Calculated properties

| crystal | symmetry | case | functional | remark | result |
|---|---|---|---|---|---|
| Na2CdPb | F-43m | (110) surface, 5.3 Å film | DFT-PBE | - | DOS within ~0.2 eV of E_F 0.230 states/eV per atom |
| monoclinic Ni3 Sb2 Sn2 | C2/m | - | DFT-PBEsol | - | DOS within ~0.2 eV of E_F 0.432 states/eV per atom |
| Al | Fm-3m | (110) surface, 8.5 Å film | PBEsol+D3(BJ) | doubtful | DOS within ~0.2 eV of E_F 0.580 states/eV per atom |
| hexagonal Mo1 N2 Zr1 | P-6m2 | (11-20) facet, 4.5 Å thin film | DFT-PBE | - | DOS within ~0.2 eV of E_F 0.593 states/eV per atom |
| 1T-platinum(IV) selenide | - | two-dimensional crystal, 4-layer | PBE+D3(BJ) | doubtful | DOS within ~0.2 eV of E_F 0.184 states/eV per atom |
| orthorhombic iron tetraboride | - | (010) facet, 5.3 Å thin film | DFT (LDA) | doubtful | DOS within ~0.2 eV of E_F 0.489 states/eV per atom |
| 1T-Nb2CS2 | P-3m1 | - | DFT (LDA) | - | DOS within ~0.2 eV of E_F 0.262 states/eV per atom |
| NiAs-type platinum monobismuthide | P63/mmc | - | DFT-r2SCAN | doubtful | DOS within ~0.2 eV of E_F 0.449 states/eV per atom |
| rhombohedral Ni1 Pd1 | R-3m | (11-20) facet, 6.6 Å thin film | DFT-PBE | - | DOS within ~0.2 eV of E_F 1.657 states/eV per atom; spin polarisation near the Fermi level -80.20 %; largest atomic spin magnetic moment 0.905 Bohr magnetons |
| tetragonal Fe1 Mo1 Pt2 | P4/mmm | - | DFT-PBEsol | - | DOS within ~0.2 eV of E_F 0.635 states/eV per atom; average v_F 4.471 10⁵ m/s; spin polarisation near the Fermi level -27.05 %; G_H 139.2 GPa; Hill Young's modulus E_H 354.5 GPa; second-order elastic constant C11 524.0 GPa |
| HfTe2 | P-3m1 | sheet, 3 layers | DFT (LDA) | - | DOS within ~0.2 eV of E_F 0.290 states/eV per atom |
| hexagonal Cu3 Sn1 | P63/mmc | - | DFT-PBE | - | DOS within ~0.2 eV of E_F 0.256 states/eV per atom |
| tetragonal Ir1 La1 Si3 | I4mm | (100) facet, 4.3 Å thin film | DFT-r2SCAN | - | DOS within ~0.2 eV of E_F 0.591 states/eV per atom |
| ZrGeSi | Fdd2 | - | DFT-PBEsol | - | DOS within ~0.2 eV of E_F 0.345 states/eV per atom |
| Al3 Li1 | - | slab model of the (100) surface, thickness ~10 Å, In replacing the outermost Al atoms | DFT (LDA) | - | DOS within ~0.2 eV of E_F 0.370 states/eV per atom |
| orthorhombic Ti3Sn | - | - | LDA (VWN) | - | DOS within ~0.2 eV of E_F 1.011 states/eV per atom |
| palladium | - | (110) facet, 21.9 Å thin film | DFT-PBEsol | - | DOS within ~0.2 eV of E_F 2.151 states/eV per atom |
| monoclinic S2 Se2 Ta1 W1 | Pm | two-dimensional crystal, 2-layer | PBE+D3(BJ) | - | DOS within ~0.2 eV of E_F 0.496 states/eV per atom |
| hexagonal Ag1 Li1 | P63/mmc | (10-10) facet, 12.7 Å thin film | revPBE | - | DOS within ~0.2 eV of E_F 0.359 states/eV per atom |
| Ta | Im-3m | (110) surface, 18.8 Å film | DFT-PBE | - | DOS within ~0.2 eV of E_F 1.359 states/eV per atom |
| monoclinic Fe6 Mn1 | C2/m | (100) facet, 13.1 Å thin film | DFT-PBEsol | - | DOS within ~0.2 eV of E_F 1.102 states/eV per atom; spin polarisation near the Fermi level 26.27 %; largest atomic spin magnetic moment 2.689 Bohr magnetons |
| LaGeSn | I-4m2 | - | DFT-PBE | - | DOS within ~0.2 eV of E_F 0.446 states/eV per atom |
| Mn3Ir | P63/mmc | - | DFT (LDA) | - | DOS within ~0.2 eV of E_F 1.063 states/eV per atom |
| Nb1 Ru2 Ti1 | - | slab model of the (110) surface, thickness ~9 Å, Ir replacing the outermost Ru atoms | DFT-PBE | doubtful | DOS within ~0.2 eV of E_F 0.600 states/eV per atom |